Computed values

Within TM, CaMgVI₆ (No. 149) ((0001) in-plane biaxial strain of +1%) is found to have a net spin moment of 0.33 μB/atom.
ZrVAs₂ (No. 186) (in the unit cell of ZrTiAs₂) was studied in optB88-vdW, where its net spin moment equals 0.39 μB/atom.
MgCoGa (No. 107) was studied in rMGGAC, where its net spin moment equals 0.33 μB/atom.
Within HSE, Fe₃NiCo₂ (No. 65) (remark: doubtful: the cell isn't fully relaxed) is found to have a net spin moment of 2.41 μB/atom.
Within HSE, GdIr (No. 194) is found to have a net spin moment of 3.59 μB/atom.
Mo₃Co (No. 223) was studied in LDA (remark: doubtful), where its net spin moment equals 0.30 μB/atom.
Within LDA (VWN), BaFeAsO6 (P312) (remark: not the ground state) is found to have a net spin moment of 0.33 μB/atom.
MnHgS₂ (No. 156) (in the unit cell of CdHgS₂) was studied in HSE, where its net spin moment equals 1.25 μB/atom.
VFe₂Si (No. 225) (at a pressure of 7.5 GPa) was studied in r2SCAN+rVV10, where its net spin moment equals 0.22 μB/atom.
Within rVV10, LiRuBi₂O₆ (No. 146) (remark: not the ground state) is found to have a net spin moment of 0.30 μB/atom.
Within GGA-PBEsol, Fe2Rh6AlGa3 (I4mm) is found to have a net spin moment of 0.68 μB/atom.
ZrMn₂S₆ (No. 164) was studied in LDA, where its net spin moment equals 0.65 μB/atom.
NbCo₄Ag (No. 216) was studied in rMS-RPBEl, where its net spin moment equals 0.79 μB/atom.
FeF4 (Cmmm) was studied in rVV10 (remark: not the ground state), where its net spin moment equals 0.00 μB/atom.
Within r²SCAN, MgCr2O5 (Cmcm) is found to have a net spin moment of 0.50 μB/atom.
Within rVV10, Mo₂MnS₂Se₄ (No. 156) (remark: not the ground state; doubtful: two programs disagree under rVV10) is found to have a net spin moment of 0.15 μB/atom.